With RPBE//rev-vdW-DF2, we obtain for Al(CH₃)/Mo(321) (remark: the same calculation in rev-vdW-DF2 missed its lab check) a reaction energy of formation from solid aluminum, gaseous CH₄ and gaseous H₂ of -0.65 eV.
Calculations on the O₂ interstitial in amorphous InGaZnO₄ with a low mass density of 4.75 g cm⁻³ (cavity-adjacent position occupied in the 0 charge state by spin-triplet O₂, both O atoms uncoordinated by metal, ε_F at the CBM, chemical potential taken from O₂ gas) with HSE06 (relaxed in HSE06) (remark: a learned potential made the glass; not checked against measurements, and a related check on crystals missed; without dispersion; one site in one model) yield a defect formation energy E^f[X^q] for q = -1 of -0.47 eV and a defect formation energy E^f[X^q] for q = -2 of -0.65 eV.
Calculations on CH2NCH2 adsorbed on Ni-terminated δ-Ni2Si(100) (axes b < a < c) with rev-vdW-DF2 (remark: this method missed its lab check) yield a ΔE_f (vs. CH₄(g), NH₃(g), H₂(g)) of 2.20 eV.
With RPBE//rev-vdW-DF2, we obtain for WO surface species on an WSi₂(112) slab (tetragonal, Si-terminated) (remark: the same calculation in rev-vdW-DF2 missed its lab check) a reaction energy of formation from solid tungsten, gaseous H₂O and gaseous H₂ of -0.45 eV.
Calculations on an O vacancy near the interface of amorphous Al2O3 on amorphous InGaZnO4 (0.7 Å into the amorphous InGaZnO4 from interface 2, at a site bonded to 1 Al + 1 Ga + 1 In, Fermi level at the VBM of amorphous InGaZnO4, against O2 molecules) with DFT-r2SCAN (remark: one site in one model; not converged with the cell's size; a lower structure may be missing; not checked against measurements) yield an E^f (q = +2) of 0.86 eV.
Calculations on hydrogen interstitial close to the amorphous SiO₂/amorphous InGaZnO₄ interface (on the a-SiO₂ side, 4.1 Å from interface 2, bonds: 1 O at charge +1, 1 Si at charge -1, Fermi level at the valence band maximum of a-InGaZnO₄, chemical potential from H₂ molecules) with DFT-HSE06 (remark: one site in one model; not checked against measurements) yield an E^f (q = +1) of -2.40 eV and an E^f (q = 0) of 2.30 eV.
With rev-vdW-DF2, we obtain for SiH3SiH2 adsorbed on Si-terminated C49-TiSi2(021) (axes a < c < b) (remark: this method missed its lab check) a formation energy with SiH₄(g) and H₂(g) as reference states of -1.06 eV.
Calculations on O interstitial in amorphous In-Ga-Zn-O (In:Ga:Zn = 5:1:3) (at a site where it rests at charge 0 as a peroxide ion, with O bonded to Zn at 2.02 Å, Zn at 2.10 Å, In at 2.23 Å, and O bonded to Zn at 2.00 Å, In at 2.31 Å, Fermi level at the conduction band minimum, against ½O2) with DFT-r2SCAN (remark: a learned potential made the glass; not checked against measurements, and a related check on crystals missed; a single hole may be bound too weakly; one site in one model) yield a defect formation energy E^f[X^q] for q = -1 of -0.31 eV.
With optB88-vdW//rev-vdW-DF2, we obtain for Cu(CH3N(CH3)CH2CH(CH2)O) adsorbed on Al-terminated θ-CuAl2(001) (remark: the same calculation in rev-vdW-DF2 missed its lab check) a formation energy E_f with respect to solid copper and gaseous CH₄, H₂O, NH₃ and H₂ of 2.69 eV.
With DD-PBE0, we obtain for substitutional N on the O site in amorphous Ga-Zn-O (Ga:Zn = 1:5) (where the host O had bonds of 1.82 Å to Ga and 1.96, 2.02 and 2.38 Å to Zn, Fermi level at the bottom of the conduction band, with respect to 1/2 N₂ and 1/2 O₂) (remark: a learned potential made the glass; not checked against measurements, and a related check on crystals missed; a single hole may be bound too weakly; one site in one model) a defect formation energy E^f[X^q] for q = 0 of 4.44 eV.
Calculations on the +2 charge state of the peroxide created when holes self-trap in amorphous 1:1:4 In-Ga-Zn oxide (on atoms within a few Å of an O site at the top of the valence band, originally bonded to Zn at 1.90 Å, Zn at 2.00 Å, Zn at 2.04 Å, Zn at 2.05 Å, Fermi level at the conduction band minimum, against the perfect film) with DD-PBE0 (remark: a learned potential made the glass; not checked against measurements, and a related check on crystals missed; one site in one model; includes a lasting rearrangement of the glass) yield a defect formation energy E^f[X^q] for q = +2 of 4.02 eV.
Calculations on Ir(C₂H₄)₂/Ir(111) with rev-vdW-DF2 (remark: this method missed its lab check) yield a reaction energy of formation from solid iridium, gaseous CH₄ and gaseous H₂ of 3.33 eV.
With RPBE//rev-vdW-DF2, we obtain for CH₂C(CH)O adspecies on the Si termination of NiSi₂(111) (remark: the same calculation in rev-vdW-DF2 missed its lab check) a ΔE_f (vs. CH₄(g), H₂O(g), H₂(g)) of 4.45 eV.
With DFT-r2SCAN, we obtain for STHs (O-O peroxide defect, q = +2) in a-Ga-Zn-O (Ga/Zn = 1/2) (on atoms at most a few Å from an O site at the VB maximum, starting bond distances to Ga/Zn/Zn = 1.82/1.90/1.92 Å, E_C − E_F = 0, ref. perfect film) (remark: a learned potential made the glass; not checked against measurements, and a related check on crystals missed; one site in one model; the holes would rather be in the valence band) a defect formation energy E^f[X^q] for q = +2 of 3.35 eV.
Calculations on Mo((CH3)3CN)2(HN(CH3)2)(N(CH3)2)(NH2) adsorbed on Mo/N-terminated β-Mo2N(001) with r²SCAN+rVV10//rev-vdW-DF2 (remark: the same calculation in rev-vdW-DF2 missed its lab check; some starts fell apart, so it may be short-lived) yield an energy of formation from Mo(s), CH₄(g), NH₃(g) and H₂(g) of 5.35 eV.
Calculations on the cyclo-C(C)CCHC(CC)CHCH adsorption structure on Ru(0001) with optB88-vdW//rev-vdW-DF2 (remark: the same calculation in rev-vdW-DF2 missed its lab check) yield a formation energy with CH₄(g) and H₂(g) as reference states of 10.32 eV.
Calculations on SiHCl/MoSi₂(101̄1) (hexagonal phase, Si termination) with RPBE//rev-vdW-DF2 (remark: the same calculation in rev-vdW-DF2 missed its lab check) yield a ΔE_f (vs. SiH₄(g), HCl(g), H₂(g)) of -1.06 eV.
With DFT-r2SCAN, we obtain for V_O defect in the interface region of a-Al₂O₃ on a-In₃GaZn₂O₈ (layer: amorphous In₃GaZn₂O₈, distance from interface 2: 1.4 Å, bonded atoms: 1 Ga + 2 In + 1 Zn, Fermi level: VBM of a-In₃GaZn₂O₈, reference: O₂ molecules) (remark: one site in one model; not converged with the cell's size; not checked against measurements) an E^f (q = +1) of 2.99 eV and an E^f (q = 0) of 4.04 eV.
With DFT-HSE06, we obtain for one added water molecule (whole or as two hydroxyls) in amorphous Ga-Zn oxide (Ga:Zn = 2:1) (at a site beside a void where it rests at charge 0 as two hydroxyls, with O bonded to Ga at 1.87 Å, Zn at 2.06 Å, and O bonded to Ga at 1.88 Å, Zn at 2.05 Å, Fermi level at the conduction band minimum, against water vapour) (remark: a learned potential made the glass; not checked against measurements, and a related check on crystals missed; without dispersion; one site in one model) a defect formation energy E^f[X^q] for q = 0 of -0.75 eV.
Calculations on a N₂ molecule at an interstitial site in amorphous InGaZnO with an In:Ga:Zn ratio of 4:1:1 (mean over positions adjacent to cavities, electron chemical potential at the CBM, measured from N₂ gas) with DFT-r2SCAN (remark: a learned potential made the glass; not checked against measurements; without dispersion) yield a defect formation energy E^f[X^q] for q = 0 of 1.00 eV.
Calculations on CH₂N(CH)CH₂/Pt(111) with r²SCAN+rVV10//rev-vdW-DF2 (remark: the same calculation in rev-vdW-DF2 missed its lab check) yield a ΔE_f (vs. CH₄(g), NH₃(g), H₂(g)) of 3.47 eV.
With optB88-vdW//rev-vdW-DF2, we obtain for SiClCH3 adsorbed on Si-terminated PtSi(011) (axes b < a < c) (remark: the same calculation in rev-vdW-DF2 missed its lab check) a formation energy (gas-phase reference states: CH₄, SiH₄, HCl, H₂) of -1.33 eV.
With DFT-HSE06, we obtain for an O vacancy near the interface of HfO2/SiO2 on Si(001) (0.9 Å into the amorphous SiO2 from interface 4, the lower (001) face of Si against SiO2, at a site bonded to 2 Si, Fermi level at the VBM of Si, against O2 molecules) (remark: one site in one model; not converged with the cell's size; not checked against measurements) an E^f (q = +2) of 5.83 eV.
With RPBE//rev-vdW-DF2, we obtain for OBO/Rh(111) (remark: the same calculation in rev-vdW-DF2 missed its lab check) a ΔE_f (vs. H₂O(g), BH₃(g), H₂(g)) of -1.56 eV.